titanium chromium chloride (TiCrCl6), 2D sheet by PBEsol -> electron affinity 5.07 eV
hexagonal LaAlGe (lanthanum aluminum germanide) (P63/mmc), zirconium at the lanthanum position (site 1 of 2), on 1 of 12 sublattice sites by PBEsol -> density of states within about 0.4 eV of the Fermi level 0.396 states/eV per atom
PtAuMgAg (P2/m) by WC (remark: doubtful: it includes the strain energy of another functional's geometry) -> energy of mixing from PtAuAg2 and PtAuMg2 in the R-3m structure -73.55 meV/atom
orthorhombic ordered Mg0.5Hg0.5Te (Pmn21), cadmium at the mercury position, on 1 of 8 sublattice sites by PBEsol -> substitution energy -0.49 eV
monoclinic intermetallic Ti4TaAl5 (P2/m) by OFR2 -> density of states within about 0.4 eV of the Fermi level 0.759 states/eV per atom
orthorhombic barium molybdenum fluoride (BaMo2F8) (Immm), (010) slab, film thickness 12.5 Å by BEEF-vdW (remark: not the ground state) -> largest spin moment on one atom 2.576 μB
RhPd2In6 (P-3m1), (0001) surface, 10.8 Å film by r²SCAN -> work function 3.95 eV
Ta5W4Pd (P4/mmm) by PET-MAD-S 1.6 (machine-learned potential) -> volume 16.8 Å³ per atom
tetragonal intermetallic Ru4CuAl5 (P4/mmm) by PET-OMAD-S (machine-learned potential) -> energy of formation -0.60 eV per atom
Ag2ClBr (I-42d) by PET-OMAD-S (machine-learned potential) -> shear modulus (Hill average) 3.92 GPa, Young's modulus (Hill average) 11.37 GPa, elastic constant C11 40.27 GPa, elastic constant C12 36.14 GPa, elastic constant C13 36.25 GPa, elastic constant C33 40.54 GPa
tetragonal potassium sodium niobium selenide (K2NaNbSe4) (I-42m) by r²SCAN -> volume 30.0 Å³ per atom
orthorhombic Cl1 S1 Sc1 (Pmmn), tin at the scandium position, on 1 of 8 sublattice sites by DD-RSH-CAM (remark: doubtful: the run may have ended in a false, metastable or unconverged electronic or spin state) -> calculated widest gap near the Fermi level 1.446 eV, calculated gap between filled and empty levels 0.000 eV, net spin moment of the cell 0.500 μB, largest spin moment on one atom 0.164 μB
monoclinic ordered MoVS2.5Se1.5 (Pm), antimony at the vanadium position (next to 1 S and 5 Se), on 1 of 4 sublattice sites by rVV10 -> substitution energy 4.39 eV
orthorhombic ScTaO4 (scandium orthotantalate) (Pmn21) by HSE06 -> calculated band gap 5.82 eV
orthorhombic Bi1 O4 Se2 Y3 (Amm2) by HSE06 -> volume 17.7 Å³ per atom
tetragonal Cu1 O1 S1 Sc1 (100) surface (P4/nmm), film thickness 7.2 Å by LDA (remark: doubtful: the cells may differ in a second way, such as a distortion that only some of them made, so their differences needn't come from the stated change) -> ionization potential 4.42 eV
Cl1 Cs2 H1 O1, slab cut parallel to the (010) plane, thickness ≈ 9 Å, indices referred to the ordered cell, Tl substituted for the outermost Cs by HSE06 -> calculated smallest direct gap 4.670 eV
Ru5Co (R32), (10-10) surface, 4.0 Å film by PBEsol -> density of states within about 0.2 eV of the Fermi level 1.469 states/eV per atom, spin polarisation near the Fermi level 4.49 %, largest spin moment on one atom 1.292 μB
tetragonal Li2CN2 (lithium carbodiimide) (I4/mmm), (100) slab, film thickness 5.5 Å by LAK (remark: doubtful: it includes the strain energy of another functional's geometry) -> surface energy 0.48 J/m²
monoclinic potassium cadmium chloride (K2CdCl4) (C2/m), (100) slab, film thickness 11.5 Å by HSE06 -> ionization potential 7.09 eV
hexagonal intermetallic Zr6MnSnPb (P-6) by PET-OMat-S (machine-learned potential) -> energy of formation -0.31 eV per atom
tetragonal zirconium zinc selenide (Zr3Zn4Se) (I4/mcm), indium at the zinc position, on 1 of 16 sublattice sites by LDA -> density of states within about 0.4 eV of the Fermi level 0.498 states/eV per atom
tetragonal cobalt hafnium silicide (Co2HfSi2) (I4/mmm), magnesium at the cobalt position, on 1 of 10 sublattice sites by r²SCAN -> substitution energy 2.38 eV
trigonal ordered Hf0.25Ti0.75As0.5P0.5 (11-20) surface (P3m1), film thickness 5.3 Å by HSE06 -> density of states within about 0.2 eV of the Fermi level 0.344 states/eV per atom